| compound | space group | system | theory | remark | result |
|---|---|---|---|---|---|
| cubic diamond (C) | - | substitutional Al neighboring substitutional Al, spin-1/2 center with charge +1, near-Cs symmetry | DD-PBE0 on HSE06 geometries | - | total aluminum spin population 0.05 electrons; total carbon spin population 0.95 electrons |
| gas-phase oxidative addition of GeH4 to Rh(Me-amd)(CO)2 to give RhH(Me-amd)(GeH3)(CO)2 | - | Me-amd: N,N'-dimethylacetamidinate | transition-state theory with Eckart tunneling on r2SCAN-D4//ωB97X-D3(BJ) | the same calculation in ωB97M-V missed its lab check on rates; may be far slower at low pressure | log10 k_HPL at 100 °C (k in cm³/molecule/s) -18.8; log10 k_HPL at 200 °C (k in cm³/molecule/s) -17.7; log10 k_HPL at 300 °C (k in cm³/molecule/s) -17.0; log10 k_HPL at 400 °C (k in cm³/molecule/s) -16.4 |
| a-InGaZnO (In:Ga:Zn = 1:3:2) | - | O atom (of a hydroxyl; neighbours Ga at 2.02 Å (which has 3 O), Zn at 2.03 Å (5 O), Ga at 2.12 Å (5 O); H at 0.997 Å; 1.0 Å from the defect) at interstitial H (charge -1; as a hydroxyl; nearest metals Ga at 2.5 Å, Zn at 2.5 Å, Zn at 2.6 Å, Ga at 2.7 Å and In at 2.9 Å) | r2SCAN meta-GGA | such values missed their lab check; a learned potential made the glass; metals trap two of the electrons, and in HSE06 such forms are almost never as stable as charge +1; includes a lasting rearrangement of the glass | nuclear quadrupole coupling constant C_Q of ¹⁷O -4.20 MHz; EFG asymmetry parameter η 0.23 |
| ZnSe | - | P on the Zn site, 1×10²⁰ cm⁻³ of defects in the +1 charge state, neglecting phonon-carrier scattering | HSE06 (partly with r2SCAN force constants) + T-matrix and Boltzmann transport | the same calculation in r2SCAN missed its lab check on dopants that give free carriers; the defect's scattering is probably a little low; from a small supercell, whose images affect the defect strongly; rough, as an atom is too loosely held to be harmonic | LTC at 300 K with the defect modelled solely by changes in interatomic force constants 7.16 W/(m K) |
| Ag(111)-supported Sn6 cluster | - | lowest-energy non-flat-lying structure | r2SCAN+rVV10 | - | minimum intra-cluster Sn-Sn bond length 3.05 Å; min. distance to a surface silver atom 2.76 Å; overall charge state of the cluster from Bader charge analysis 0.67 e; μ_spin(cluster), Hirshfeld 0.0 μ_B; E_adh, frozen free-cluster reference (positive = bound) 7.53 eV |
| amorphous In-Zn oxide (In:Zn = 2:1) | - | O atom (neighbours Zn at 1.96 Å (which has 5 O), In at 2.12 Å (6 O), In at 2.17 Å (6 O), In at 2.42 Å (6 O)), defect-free, quenched sample 8, 1 eV broadening, energy scale calibrated to ZnO's measured peak | r2SCAN with half a core hole | not checked against measurements; a learned potential made the glass | O K-edge absorption cross section at the 1st of 4 peaks 1.03 Mb; X-ray absorption cross-section σ at the 2nd of 4 O K-edge peaks 0.66 Mb; maximum cross-section of the 3rd of 4 peaks in the O K-edge absorption spectrum 1.11 Mb; O K-edge absorption cross section at the 4th of 4 peaks 0.54 Mb |
| Ru(0001) with no preadsorbed species | - | band of the symmetric C-H stretch of CH2 bonded to N and Ru (mixed with the symmetric C-H stretch of CH3 bonded to N; one mode per cell) at the reacting site after the step NMe2* → MeN=CH2* + H* (earlier: NMe2 is adsorbed alone), supercell cross-section 1.0 nm² | r2SCAN+rVV10 | not checked against measurements; the product may have lower forms | out-of-plane IR intensity per cell 12 km/mol |
| elementary step CCHCHCC* + * → CCHCHC* + C* on Rh(100) | - | - | harmonic transition-state theory on r2SCAN+rVV10//rev-vdW-DF2 | the same calculation in rev-vdW-DF2 missed its lab check on barriers | log10(kf/s⁻¹) at 200 °C 4.2; log10(kf/s⁻¹) at 300 °C 5.6; log10(kf/s⁻¹) at 400 °C 6.6; log10 of the site-normalized backward rate constant in s⁻¹ at unit coverages, 300 °C -5.5 |
| hydroxylated monoclinic HfO2(-111), with 2.3 terminal OH, 2.3 bridging OH and 2.3 H2O per nm² | - | reaction O-H* + SiCl4 → O-SiCl3* + HCl (first ligand exchange), 1.31 nm² cell | RPBE//r2SCAN+rVV10 | r2SCAN+rVV10 missed its lab check on barriers; a higher saddle may lie on the way; other bonds change too; the saddle covers only part of the step | activation barrier, largest rise from a minimum to a saddle 0.52 eV; ΔETS (vs. separated reactants) 0.85 eV; largest energy rise from any state to any later state along the reaction coordinate, including product desorption 0.88 eV |
| transfer of one oxygen atom from HCOOH* to the surface, leaving CHOH*, on Ir(111) initially covered with 1.9 EtCp groups/nm² | - | cell cross-section 1.61 nm^2 | RPBE//rev-vdW-DF2 | - | forward activation barrier from the adsorbed reactant 1.64 eV; reverse activation barrier from the separately adsorbed products 0.96 eV |
| α-quartz GeO2 | - | Hf on the Ge site neighboring an interstitial H atom, most stable geometry for each charge state | DD-r2SCAN | not checked against measurements | relaxation volume in charge state +1 with the Fermi level at the valence band maximum 13.6 Å3; relaxation volume in charge state +1 with the Fermi level at the conduction band minimum 21.2 Å3; biaxial strain coefficient of the formation energy ((001) plane, tensile strain positive) in charge state +1, Fermi energy at the valence-band maximum -49 meV/%; lowest slope of formation energy vs. tensile strain among defect orientations, uniaxial stress along [100], charge +1, Fermi level at the valence band maximum -48 meV/%; max. dE_f/dε over orientations (uniaxial stress ∥ [100], tensile ε > 0, q = +1, EF = E_VBM) 12 meV/% |
| W(110) with half a monolayer of O adsorbed at three-fold hollows in a (2×1) pattern | - | surface W atom (bonded to O and 10 W, and to Si of the adsorbate; 1.1 Å below the adsorbate-free surface's top heavy atom) beside the adsorbed product of the step SiH3(NiPr2) → SiH3* + NiPr2*, θ = 0.88 nm⁻² | r2SCAN+rVV10 | the product may have lower forms | d(W–O) 2.14 Å; shortest W–W bond length 2.63 Å; largest bond length d(W–W) 3.23 Å; d(W–Si_ads) 2.62 Å |
| gas-phase protolysis RuCp2 + CH3C(O)OH → Ru(CH3C(O)O)Cp + CpH | - | - | ωB97M-V//ωB97X-D3(BJ) | this method missed its lab check on activation energies | enthalpic barrier at 298 K from infinitely separated reactants along the singlet reaction path 201.8 kJ mol⁻¹ |
| zircon-type HfSiO4 | - | P on the Si site neighboring Y on the Hf site, charge +1, spin 1/2, about Cs symmetry, nucleus: O with 1 Si at 1.63 Å and 2 Hf at 2.13 to 2.26 Å, 2.7 Å from the atom with the most spin, mean of 2 alike | PBEsol on HSE06 geometries | - | ¹⁷O A_iso -2.65 MHz; ¹⁷O dipolar hyperfine coupling T (A∥ = a_iso + 2T) -7.71 MHz; e²qQ/h for ¹⁷O -2.35 MHz; Voronoi atomic spin population ρ 0.048 electrons |
| adsorbate-free GaN(10-10) | - | ordered monolayer of the sulfonic acid C12H26O3S (R-SO3H → RSO3* + H*, R = dodecyl, H* on a surface anion), 4.06 molecules/nm², 2 per cell | optB88-vdW on rev-vdW-DF2 geometries | not checked against measurements | ΔE_rxn per molecule (vs uncoated surface + gas, negative if favourable) -4.94 eV |
| the reaction CH3OH* → CH3* + OH* on Mo(321) precovered with 1.2 C6H6 per nm² | - | 1.67 nm² cell | optB88-vdW//rev-vdW-DF2 | the same calculation in rev-vdW-DF2 missed its lab check on clean surfaces' barriers; the clean surface's cell may differ in width | difference in gas-referenced transition-state energy between the covered and clean surfaces (covered − clean) 0.04 eV |
| a Ga vacancy near the interface of Si3N4 on the polar faces of Al0.25Ga0.75N | - | 3.9 Å into the Al0.25Ga0.75N from interface 2, the N face, (000-1), of Al0.25Ga0.75N against Si3N4, at a site bonded to 4 N | HSE06 hybrid DFT | one site in one model | net spin moment, q = 0 3 μ_B; minimum N–N distance across the vacancy (q = 0) 3.39 Å; largest Hirshfeld atomic magnetic moment, on N, in charge state 0 0.74 μ_B |
| bare Re(0001) facet | - | reaction N2H4 → NHNH2* + H* (dissociative adsorption), periodic surface cell, 1.05 nm² | transition-state theory on r2SCAN+rVV10 | this method missed its lab check on barriers | common logarithm of the rate constant in s⁻¹ for the adsorbed reactant to cross the barrier at 100 °C 4.5; common logarithm of the rate constant in s⁻¹ for the adsorbed reactant to cross the barrier at 200 °C 6.3; common logarithm of the rate constant in s⁻¹ for the adsorbed reactant to cross the barrier at 300 °C 7.6; common logarithm of the rate constant in s⁻¹ for the adsorbed reactant to cross the barrier at 400 °C 8.4 |
| a shorted capacitor of polar (Pca21) Hf0.5Zr0.5O2 (001) between Si-ended CoSi2(001) electrodes | - | 8 cation planes thick, ordered alloy, fluorite-type CoSi2 strained to fit the film, abrupt single-domain model, polarization counted from cubic fluorite, with 1 O added for each outermost cation at its top interface, polarized toward the top interface, planes counted from the interface that the polarization points away from | r2SCAN+rVV10 | not checked against measurements; the electrode is strained by up to 5.1%; an electrode reconstructed | Fermi-level density of states of cation layer 1 0.059 per eV per cation; Fermi-level density of states of cation layer 2 0.0064 per eV per cation; Fermi-level density of states of cation layer 3 0.00025 per eV per cation; Fermi-level density of states of cation layer 4 2.1e-05 per eV per cation; Fermi-level density of states of cation layer 5 8.7e-06 per eV per cation; Fermi-level density of states of cation layer 6 9e-05 per eV per cation |
| Al(CH3) adsorbed on Al-terminated Al3Ta(110) with 17.2 × 10¹⁴ atoms/cm² of predeposited Al | - | cell cross-section 1.4 nm^2 | rev-vdW-DF2 | this method missed its lab check on clean surfaces | E_f [reference phases: Al(s), CH4(g), H2(g)] 0.49 eV; change in adsorption energy relative to the clean surface (positive = weaker binding) -0.15 eV |
| bare WC(0001), ending in W | - | ordered monolayer of the amine C12H27N (R-NH2 → RNH2*, R = dodecyl), 5.47 molecules/nm², 2 per cell | rev-vdW-DF2 | this kind of calculation missed its lab check; such tilts were far too large | average tail tilt angle from the surface normal 25.5 deg |
| HfZrO4 | Pc | Y on the Zr site neighboring Y on the Zr site, polar orthorhombic phase, Hf and Zr in alternate (001) planes, charge -1, spin 1/2, about C1 symmetry, nucleus: O with 2 Hf at 2.10 to 2.17 Å, 1 O at 2.38 Å and 1 Y at 2.40 Å, with the most spin | HSE06 hybrid DFT | this charge is never the stable one | ¹⁷O A_iso -50.0 MHz; ¹⁷O dipolar hyperfine coupling T (A∥ = a_iso + 2T) -106 MHz; e²qQ/h for ¹⁷O -11.8 MHz; EFG asymmetry parameter η 0.11; Voronoi atomic spin population ρ 0.686 electrons; integrated s spin density inside the atomic PAW sphere 0.011 electrons |
| cubic Ga3AlP4 | P-43m | Au on the Al site, alloy with an ordered atomic arrangement | r2SCAN meta-GGA | - | Bader charge on Au for defect charge state q = -1 -0.19 e; Bader charge on Au for defect charge state q = -2 -0.27 e |
| a-InGaZnO (In:Ga:Zn = 3:2:1) | - | In atom (bonded to 5 O; 3.22 Å from the defect) at interstitial H (charge +1; as a hydroxyl; nearest metals Ga at 2.3 Å, Zn at 2.5 Å, Ga at 2.7 Å, In at 2.7 Å and Ga at 3.0 Å) | HSE06 on r2SCAN geometries | such values missed their lab check, which had only other elements; a learned potential made the glass | C_Q(¹¹⁵In) -165 MHz |
| bare rutile SnO2(110) | - | ordered monolayer of the carboxylic acid C7H6O2 (R-COOH → RCOO* + H*, R = phenyl, H* on a surface anion) | optB88-vdW on rev-vdW-DF2 geometries | this kind of calculation missed its lab check; sensitive to the slab's thickness | most stable coverage by energy per molecule (among 2.33, 3.11 and 4.66) 2.33 molecules/nm² |
| interstitial H in amorphous In-Hf-O with an In/Hf atomic ratio of 5/1 | - | EF = E_CBM, μ = ½E(H2) | HSE06 (relaxed in HSE06) | a learned potential made the glass; not checked against measurements | formation energy standard deviation among defect sites, charge +1 0.18 eV; standard deviation of the formation energy over sites in charge state -1 (only hydride configurations counted for charge -1) 0.31 eV |
| TiSi2 | Fddd | interstitial P, another low site, P takes a site of Si and pushes that atom out, P next to 5 Ti and 6 Si, host Si displaced off the lattice sites, 0.00 Å from the nearest ideal Si site | r2SCAN meta-GGA | not checked against measurements; the lowest interstitial has a host atom off its site, which may take a high barrier to reach | ΔE without ZPE vs. the lowest-energy r2SCAN site (P next to 5 Ti and 9 Si, host Si off-lattice) 0.00 eV |
| a-InGaZnO (In:Ga:Zn = 1:3:6) | - | O atom (bonded to 1 Ga and 3 Zn; to 3 Zn without the defect; 2.62 Å from the defect) at interstitial H (charge -1; as a hydroxyl; nearest metals Zn at 2.5 Å, Ga at 2.5 Å, Zn at 2.5 Å, Ga at 2.7 Å and Zn at 3.0 Å) | HSE06 on r2SCAN geometries | such values missed their lab check; a learned potential made the glass; metals trap two of the electrons, and in HSE06 such forms are almost never as stable as charge +1; includes a lasting rearrangement of the glass; the sign means little, as η is near 1 | nuclear quadrupole coupling constant C_Q of ¹⁷O -2.76 MHz |
| SiH2Cl2 adsorbed on AlN(10-10) carrying a single NH2 on every top-layer Al and a single H on every top-layer N | - | molecular adsorbate, areal density 1.08 nm⁻² | r2SCAN+rVV10 | partly dissociated, with a bond stretched by over 18% | net Bader charge of the adsorbate -0.04 e; VL shift upon adsorption 1.64 eV |
| HfO2/SiO2 on strained Si0.5Ge0.5(001) with the in-plane lattice constant of Si | - | mean line of the regular O atoms inside the amorphous SiO2 on the channel's lower face in a stack | PBEsol ΔSCF on HSE06 geometries | one small model of the interface; the alloy is an ordered stand-in; includes this model's interface dipole | O 1s core-level shift relative to the mean binding energy inside the amorphous SiO2 on the channel's top face -0.04 eV |
| amorphous In-Zn oxide (In:Zn = 1:2) | - | O atom (bonded to 4 Zn; 3.14 Å from the defect) at an O vacancy with one H 3.9 Å away (charge -1; as H on metal; the missing O was bonded to 1 In and 3 Zn; the metals nearest to the vacant site are In at 1.7 Å, Zn at 1.8 Å, In at 2.4 Å, In at 2.5 Å and Zn at 3.2 Å) | LAK on r2SCAN geometries | such values missed their lab check; a learned potential made the glass; it may ionize in a larger cell; metals trap two of the electrons, and in HSE06 such forms are almost never as stable as charge +1; includes a lasting rearrangement of the glass | nuclear quadrupole coupling constant C_Q of ¹⁷O -1.43 MHz |
| bare Co(0001) | - | surface Co atom (bonded to H and 9 Co, and to Si of the adsorbate; 0.1 Å above the adsorbate-free surface's top heavy atom; one of 3 alike) beside the adsorbed product of the step SiH2* → SiH* + H* (earlier: SiH4 dissociates at its bond to H, then the fragment gives H to the face), coverage 1.19 per nm² | RPBE ΔSCF on r2SCAN+rVV10 geometries | its lab check passed, but had no case like this; the product may have lower forms; about the mean of a spin-split line | Co 2p3/2 core-level shift with respect to the substrate line -0.04 eV |